{"formula": "FeZn6 intermetallic", "sg": "Fm-3m", "case": "spins ferromagnetic", "xc": "r2SCAN", "energy of formation [eV per atom]": 0.0}
{"formula": "tantalum oxide (TaO2)", "sg": "I4_1/amd", "xc": "r2SCAN", "energy of formation [eV per atom]": -2.8}
{"formula": "MnCo3Fe2Ni2 intermetallic", "sg": "P-4m2", "xc": "PET-OMat-S (machine-learned potential)", "remark": "not the ground state", "energy of formation [eV per atom]": 0.0}
{"formula": "Sc2TeS", "sg": "R-3m", "xc": "PBEsol", "energy of formation [eV per atom]": -1.6}
{"formula": "NbYCN", "sg": "P-6m2", "xc": "vdW-DF3-opt2", "energy of formation [eV per atom]": -1.1}
{"formula": "C4H8N2Te4", "sg": "C2/m", "xc": "MACE-MPA-0 (machine-learned potential)", "remark": "doubtful: it includes the strain energy of another functional's geometry", "energy of formation [eV per atom]": 0.1}
{"formula": "cadmium hafnium fluoride (CdHfF6)", "sg": "P-3", "xc": "BEEF-vdW", "remark": "doubtful: it includes the strain energy of another functional's geometry", "energy of formation [eV per atom]": -3.2}
{"formula": "C12H8AuN5O3", "sg": "C2", "xc": "LDA", "remark": "doubtful: it includes the strain energy of another functional's geometry", "energy of formation [eV per atom]": 0.0}